Rh₄NiAl₅ in No. 123 by PBEsol -> compression modulus 204 GPa
C2H8N2 in P21/c, at 1 GPa by LDA -> electron effective mass 0.64 m_0